Simulation summary

formula & theory & remark & distance from the Mn atom to its nearest neighbour, Se (charge +1) [Å] & Bader charge of the Mn atom (charge +1) [e] & distance from the H atom to its nearest neighbour, Se (charge +1) [Å] & height of the H atom above the sheet's outer atomic plane (charge +1) [Å] & Bader charge of the H atom (charge +1) [e] & distance from the Mn atom to its nearest neighbour, Se (charge 0) [Å] \\
\hline
Mn substitution at W paired with a neighbouring H adatom, free-standing 2D 2H-WSe$_2$ & HSE06 & the same atoms are lower as another defect; such sites, shapes and spins missed their lab check & 2.42 & 0.98 & 1.48 & 1.18 & -0.06 & 2.42 \\